Calculated properties

A C atom (bonded to 2 H, N and C; 3.3 Å above the adsorbate-free surface's top heavy atom; one of 2 alike) of intact adsorbed Ta(NtBu)(NEt2)3 on pristine α-Al2O3(0001) (coverage 0.73 per nm²) was studied in PBEsol ΔSCF on r²SCAN+rVV10 geometries (remark: not checked against measurements; partly dissociated, with a bond stretched by over 18%), where its core-level C 1s binding-energy shift (relative to C bonded to 2 H, N and C in gaseous Ta(NtBu)(NEt2)3, a mean over 6 such atoms) equals -0.07 eV.